First-principles data

Ge2MgRu2 (100) (space group I4/mmm, tetragonal), slab thickness = 8.4 Å
functional: MS-B86bl
work function: 4.4 eV

TaNiSi (space group R-3m), (11-20) surface, 7.7 Å film
functional: r2SCAN+rVV10
work function: 4.5 eV

Ba3Ga2Ge2 (space group Immm), (010) surface, 7.5 Å film
functional: HSE06 hybrid DFT
work function: 3.2 eV

C2Nb2Ti (110) (space group C2/c, monoclinic), slab thickness = 13.3 Å
functional: DFT (PBEsol)
work function: 3.7 eV

CoNiZn2 (110) (space group Fm-3m, cubic), slab thickness = 8.0 Å
functional: BEEF-vdW
work function: 4.7 eV

Ag4MgPd5 (101) (space group P4/mmm, tetragonal), slab thickness = 6.2 Å
functional: DFT (PBEsol)
work function: 4.5 eV

BiInMg2 (001) (space group Pmmn, orthorhombic), slab thickness = 10.5 Å
functional: DFT (PBEsol)
work function: 3.7 eV

Nb5Ta6 (100) (space group C2/m, monoclinic), slab thickness = 5.9 Å
functional: DFT (PBEsol)
work function: 3.7 eV

Al6CoGe2 (10-10) (space group P-62m, hexagonal), slab thickness = 17.2 Å
functional: r2SCAN meta-GGA
work function: 4.0 eV

BaCuO6Te (11-20) (space group P312, trigonal), slab thickness = 7.7 Å
functional: SG4
work function: 6.4 eV

L12 Rh3Ta (111) (space group Pm-3m, cubic), slab thickness = 11.1 Å
functional: r2SCAN+SOC
work function: 5.0 eV

BaGaPt (001) (space group P213, cubic), slab thickness = 10.2 Å
functional: AM05
work function: 2.3 eV

CaZnPb (space group P63mc), (10-10) surface, 12.2 Å film
functional: r2SCAN meta-GGA
remark: doubtful
work function: 4.0 eV

Sr2IrZn (space group R3m), (11-20) surface, 15.1 Å film
functional: r2SCAN+SOC
work function: 2.8 eV

NbRh8 (001) (space group I4/mmm, tetragonal), slab thickness = 5.7 Å
functional: DFT (PBEsol)
work function: 4.9 eV

HfN6Y5 (010) (space group C2/m, monoclinic), slab thickness = 10.1 Å
functional: HSE06 hybrid DFT
work function: 2.7 eV

Mg2TiZr (110) (space group P4mm, tetragonal), slab thickness = 10.5 Å
functional: WC
work function: 3.6 eV

Ca2Rh (space group I4/mcm), (101) surface, 4.6 Å film
functional: DFT (PBEsol)
work function: 2.9 eV

CuTi5 (100) (space group Cmmm, orthorhombic), slab thickness = 6.0 Å
functional: DFT (PBEsol)
work function: 3.9 eV

Mg2Sc6O (space group Fm-3m), (111) surface, 10.4 Å film
functional: HSE06 hybrid DFT
work function: 3.9 eV

Pd2Pt2Sn, film with its surfaces parallel to the (100) planes, ~9 Å thick ({100} of the parent tetragonal lattice), outermost Pd replaced by Ni
functional: vdW-DF-C09
work function: 4.7 eV

RuTi2 (010) (space group Cmcm, orthorhombic), slab thickness = 19.8 Å
functional: r2SCAN meta-GGA
work function: 4.4 eV

Ti2RhC (space group R-3m), (11-20) surface, 8.9 Å film
functional: AM05
work function: 3.1 eV

Pt2CuAl (space group I4/mmm), (100) surface, 9.9 Å film
functional: DFT (PBEsol)
work function: 5.0 eV

La2RuCo3 (space group P63/mmc), (10-10) surface, 4.4 Å film
functional: DFT (PBEsol)
work function: 2.4 eV

Co3Mn (100) (space group I4/mmm, tetragonal), slab thickness = 3.5 Å
functional: r2SCAN meta-GGA
work function: 4.2 eV

SrAu2AgGe, (010) film, about 9 Å thick ({100} on the underlying tetragonal axes)
functional: SOGGA
work function: 3.6 eV

CoNi (0001) (space group R-3m, rhombohedral), slab thickness = 8.0 Å
functional: r2SCAN+rVV10
work function: 4.9 eV

Al5V4 (001) (space group I4/mmm, tetragonal), slab thickness = 5.3 Å
functional: r2SCAN meta-GGA
work function: 4.3 eV

As2RhSc6 (10-10) (space group P-62m, hexagonal), slab thickness = 12.7 Å
functional: r2SCAN+SOC
work function: 2.9 eV

Ca2YAg (space group P4mm), (110) surface, 10.3 Å film
functional: HSE06 hybrid DFT
work function: 2.9 eV

Cu2Pd3V (110) (space group P4/mmm, tetragonal), slab thickness = 11.6 Å
functional: r2SCAN+SOC
work function: 4.8 eV